Simulation summary

Mg3V2Si4O14 (#15)
functional: r2SCAN+U
average volume of magnesium atoms by Bader partitioning: 5.6 Å³
average volume of vanadium atoms by Bader partitioning: 8.1 Å³
average volume of silicon atoms by Bader partitioning: 2.7 Å³
average volume of oxygen atoms by Bader partitioning: 15.2 Å³

NiPt9In2 (#123)
functional: r²SCAN
average volume of nickel atoms by Bader partitioning: 9.9 Å³
average volume of platinum atoms by Bader partitioning: 16.9 Å³
average volume of indium atoms by Bader partitioning: 12.7 Å³

Hf7ZrO16 (I-4m2)
functional: r²SCAN
average volume of hafnium atoms by Bader partitioning: 9.7 Å³
average volume of zirconium atoms by Bader partitioning: 9.8 Å³
average volume of oxygen atoms by Bader partitioning: 11.8 Å³

ZnBeCr4S8 (#216)
functional: r²SCAN
average volume of zinc atoms by Bader partitioning: 12.9 Å³
average volume of beryllium atoms by Bader partitioning: 2.3 Å³
average volume of chromium atoms by Bader partitioning: 9.5 Å³
average volume of sulfur atoms by Bader partitioning: 23.1 Å³

MnZnGa (#63)
functional: r²SCAN
average volume of manganese atoms by Bader partitioning: 12.9 Å³
average volume of zinc atoms by Bader partitioning: 14.3 Å³
average volume of gallium atoms by Bader partitioning: 16.3 Å³

V4Mo2Al3C3 (#15)
functional: r²SCAN
average volume of vanadium atoms by Bader partitioning: 10.1 Å³
average volume of molybdenum atoms by Bader partitioning: 16.1 Å³
average volume of aluminum atoms by Bader partitioning: 15.2 Å³
average volume of carbon atoms by Bader partitioning: 9.8 Å³

RbCrP2O5S2 (#5)
functional: r²SCAN
average volume of rubidium atoms by Bader partitioning: 29.4 Å³
average volume of chromium atoms by Bader partitioning: 8.6 Å³
average volume of phosphorus atoms by Bader partitioning: 4.3 Å³
average volume of oxygen atoms by Bader partitioning: 17.4 Å³
average volume of sulfur atoms by Bader partitioning: 31.6 Å³

Fe2Ni8As (#12)
functional: r²SCAN
average volume of iron atoms by Bader partitioning: 10.3 Å³
average volume of nickel atoms by Bader partitioning: 10.9 Å³
average volume of arsenic atoms by Bader partitioning: 14.4 Å³